First-principles data

[LDA] Ca4H6BrCl [C2/m] (remark: doubtful: it includes the strain energy of another functional's geometry): energy of mixing from Ca2H3Br and Ca2H3Cl in the P-3m1 structure = 3.065 meV/atom
[r²SCAN+rVV10] Te4O9 [R-3], Pt_Te (6-fold site), on 1 of 8 sublattice sites: net spin moment of the cell = 1.999 μB, largest spin moment on one atom = 0.551 μB
[r²SCAN] KIrS2 [R-3m]: lattice constant a = 3.707 Å, lattice constant c = 20.12 Å, density = 6.145 g/cm³, mean distance to the nearest neighbour = 2.585 Å, shortest distance between two atoms = 2.415 Å
[MACE-MPA-0 (machine-learned potential)] V4AgS8 [I-4m2]: bulk modulus = 52 GPa
[r²SCAN] Au2In2SnBi [R3m], neutral Bi_In (4-fold site), supercell size: 24 atoms: mean outward shift of the defect site's first shell of neighbours = 0.123 Å, largest shift of a host atom = 0.181 Å
[TASK] In5P3S3 [Pm], Sb_P (site 2 of 2), on 1 of 9 sublattice sites: calculated widest gap near the Fermi level = 1.834 eV, calculated gap between filled and empty levels = 1.834 eV
[r²SCAN] Co3PdNi4 [R3m]: formation energy = 0.05 eV per atom
[PET-OMat-S (machine-learned potential)] Y4AgIn [P4/mmm]: lowest optical phonon at the zone centre (negative if imaginary) = 58.03 cm⁻¹
[rVV10] Te2As2S [P-1] (remark: without LO-TO splitting): highest zone-center phonon frequency = 286 cm⁻¹
[r²SCAN] CrNi5P [P4/mmm]: lattice constant a = 3.571 Å, lattice constant c = 6.213 Å
[PBEsol] Zr2N [I41/amd], As substituting for N, 1 in 10: substitution energy = 4.07 eV
[LDA] WAlO4 (010) surface [P21/c], 9.0-Å-thick slab: work function = 4.86 eV